[r2SCAN+D3(BJ)] WNbSSe₃ in #156: density = 7.334 g/cm³, mean distance to the nearest neighbour = 2.520 Å, lattice constant a = 3.347 Å, lattice constant c = 12.74 Å, mean distance from the Nb site to its 6 nearest neighbours = 2.523 Å
[DFT-PBE] InSe, sheet, +1% biaxial strain in its plane: ionization potential = 5.89 eV
[DFT-PBEsol] FePtPdNi in #47: volume = 13.0 Å³ per atom
[DFT-PBE] cubic BaZrO3 in Pm-3m, on the lattice of SrZrO3: mean distance to the nearest neighbour = 2.260 Å, mean distance from the Ba site to its 12 nearest neighbours = 2.952 Å
[DFT-PBE] TiRh2CuAl8 in Cmmm, +3% uniaxial strain along [001]: density of states within about 0.4 eV of the Fermi level = 0.390 states/eV per atom, energy relative to the unstrained cell = 8.697 meV/atom, uniaxial stress, positive in tension = 5.257 GPa
[PET-MAD-S 1.6 (machine-learned potential)] Cd₂SnMgO₄ in #25: volume = 15.6 Å³ per atom
[DFT-PBEsol] In₂Al₅AsSb₄P₂ in #8, -1% [100] uniaxial strain: hole mass (harmonic mean over directions) = 0.276 m_e, energy relative to the unstrained cell = 0.474 meV/atom, uniaxial stress, positive in tension = -0.563 GPa
[DFT-PBE] WAg in Cmme: energy of formation = 0.33 eV per atom
[HSE06@PBE] perovskite cesium cadmium fluoride, ε_biax = -2% in the (001) plane: calculated band gap = 5.28 eV
[HSE06@PBE] Ga₂Al₂P₃As in #6, ε_biax = +1.2% in the (100) plane: calculated smallest direct gap = 2.141 eV
[DFT-PBE] MoSi₇C₈ in #160, P = 6 GPa: density of states within about 0.4 eV of the Fermi level = 0.143 states/eV per atom
[rVV10] GeSb₂Se₄ in #166: calculated band gap = 0.00 eV